At the DFT-LDA level, Ge4SSeTe2 (R3m) (at 3 GPa) shows a calculated smallest direct gap of 0.462 eV.
According to r2SCAN+D3(BJ), monoclinic SnCd4GeO8 (C2/m) (+1% (010) biaxial strain) has an energy relative to the unstrained cell of 1.687 meV/atom and a mean in-plane stress, positive in tension of 2.059 GPa.
At the DFT (PBEsol) level, cubic CaSrBaSeO6 (F-43m) shows a volume of 13.2 Å³ per atom.
At the DFT (PBEsol) level, rhombohedral AlB4P5 (R3m) shows a volume of 13.0 Å³ per atom.